First-principles data

* Sc2TeO6 (No. 136), native scandium interstitial: hybrid DFT (HSE06) transition level above valence band (+3/+1) 2.34 eV, transition level below conduction band (+3/+1) 2.01 eV, transition level above valence band (+1/-1) 2.81 eV, transition level below conduction band (+1/-1) 1.54 eV
* CdBeSe2 (No. 33), fluorine incorporated on the selenium sublattice, site 4a at 0.11 0.15 0.6: r²SCAN with HSE06 band edges transition level above valence band (+1/-1) 1.77 eV, transition level below conduction band (+1/-1) 1.04 eV
* ordered Hf0.5Zr0.5O2 (No. 7), pair made of tungsten incorporated on the hafnium sublattice and a hafnium vacancy defect, an ordered alloy: PBE0 (remark: W_Hf–v_Hf can rearrange into a lower defect; a level of W_Hf–v_Hf may be missing) transition level above valence band (-2/-3) 4.26 eV
* α-quartz SiO2, pair made of carbon incorporated on the oxygen sublattice and zirconium incorporated on the silicon sublattice: PBE0 (remark: C_O–Zr_Si(+3) has rearranged away from the named sites; C_O–Zr_Si(+3) may not be converged; C_O–Zr_Si(+2) may not be converged) transition level above valence band (+3/+2) 1.49 eV
* Rb2TbScTe4 (No. 10), hydrogen interstitial: r²SCAN+rVV10 with HSE06 band edges (remark: further charges may be stable; 4f levels left out) transition level above valence band (+1/-1) 0.77 eV, transition level below conduction band (+1/-1) 0.95 eV
* ZnInGaO4 (R3m), Sr on In's site: r²SCAN with HSE06 band edges (remark: further charges may be stable) transition level above valence band (0/-1) 0.70 eV, transition level below conduction band (0/-1) 2.31 eV
* InAsS4 (No. 82), native arsenic interstitial: hybrid DFT (HSE06) (remark: further charges may be stable) transition level above valence band (+3/+2) 0.49 eV, transition level below conduction band (+3/+2) 2.44 eV, transition level above valence band (+2/+1) 0.92 eV, transition level below conduction band (+2/+1) 2.02 eV, transition level above valence band (+1/0) 1.43 eV, transition level below conduction band (+1/0) 1.50 eV
* m-HfO2, pair made of zirconium incorporated on the hafnium sublattice and a native oxygen interstitial: hybrid DFT (HSE06) transition level above valence band (+2/0) 0.89 eV, transition level below conduction band (+2/0) 4.79 eV, transition level above valence band (0/-2) 2.47 eV, transition level below conduction band (0/-2) 3.21 eV
* SrY2O4 (No. 63), oxygen vacancy defect, site 4c at 0 0.45 0.25: r²SCAN with HSE06 band edges (remark: further charges may be stable) transition level above valence band (+2/+1) 2.93 eV, transition level below conduction band (+2/+1) 1.76 eV, transition level above valence band (+1/0) 4.51 eV, transition level below conduction band (+1/0) 0.19 eV
* delafossite CuScO2 (No. 166), nitrogen incorporated on the oxygen sublattice: hybrid DFT (HSE06) (remark: further charges may be stable) transition level above valence band (0/-1) 0.57 eV, transition level below conduction band (0/-1) 3.03 eV
* SnHPO4 (No. 14), sulfur incorporated on the oxygen sublattice, site 4e at 0.49 0.08 0.77: hybrid DFT (HSE06) transition level above valence band (+2/0) 1.19 eV, transition level below conduction band (+2/0) 3.26 eV
* Ba2LaSbO6 (No. 148), oxygen vacancy defect: hybrid DFT (HSE06) transition level above valence band (+2/0) 2.96 eV, transition level below conduction band (+2/0) 2.90 eV
* NASICON-type RbSn2(PO4)3, tin vacancy defect, site 6c at 0 0 0.34: r²SCAN with HSE06 band edges transition level above valence band (-3/-4) 4.50 eV, transition level below conduction band (-3/-4) 1.20 eV
* LaHPo (No. 187), zirconium incorporated on the lanthanum sublattice: DD-RSH-CAM transition level above valence band (+1/0) 2.22 eV, transition level below conduction band (+1/0) 0.09 eV
* wurtzite InAs, native indium interstitial: r²SCAN+rVV10 with HSE06 band edges (remark: further charges may be stable) transition level above valence band (+1/0) 0.46 eV, transition level below conduction band (+1/0) 0.00 eV
* Zn2SnSe4 (I-4), Sn on Zn's site, site 2c at 0 0.5 0.25: hybrid DFT (HSE06) (remark: further charges may be stable) transition level above valence band (+2/+1) 1.21 eV, transition level below conduction band (+2/+1) 0.56 eV, transition level above valence band (+1/0) 1.30 eV, transition level below conduction band (+1/0) 0.47 eV